Calculated properties

* B(NMe2)3 adsorbed on α-cristobalite SiO2(101) with 4.9 single silanols per nm², coverage 0.61 per nm², intact: r2SCAN+rVV10 (remark: this method missed its lab check) adsorption energy E$_{ads}$ (negative = exothermic) -0.84 eV